Simulation summary

ordered Zr₀.₅Ti₀.₅O₂(100) slab (I4̄m2), film thickness 3.9 Å / DFT-PBE / average nearest-neighbor distance ⟨dNN⟩: 1.907 angstrom / vertical distance between the film's topmost and bottommost nuclei: 3.241 angstrom / closest atom–atom distance: 1.789 angstrom
B2 AlNi (Pm-3m), (110) surface, 22.5 Å film / DFT-PBE / average nearest-neighbor distance ⟨dNN⟩: 2.486 angstrom / vertical distance between the film's topmost and bottommost nuclei: 20.62 angstrom / closest atom–atom distance: 2.418 angstrom
As₂PSi₃, two-dimensional (2D) nanosheet / DFT-PBEsol / average nearest-neighbor distance ⟨dNN⟩: 2.324 angstrom / geometric thickness (center to center of the outermost atoms): 4.925 angstrom / mean P–neighbor distance (3 nearest neighbors): 2.291 angstrom / mean As–neighbor distance (3 nearest neighbors): 2.381 angstrom
ordered Sn₀.₅Ge₀.₅S₂ (P2/m), two-dimensional (2D) nanosheet, 2L / PBE+D3(BJ) / average nearest-neighbor distance ⟨dNN⟩: 2.462 angstrom / geometric thickness (center to center of the outermost atoms): 8.700 angstrom / mean interlayer distance: 5.780 angstrom